Simulation summary

HgInGaTe4 (space group I-4, No. 82), +2.25% biaxial strain in the (001) plane by LDA → electron band mass 0.06 mₑ
InNbO4 (indium orthoniobate) (space group Cmmm, No. 65), on the lattice of BiNbO4 by PBE → electron band mass 0.43 mₑ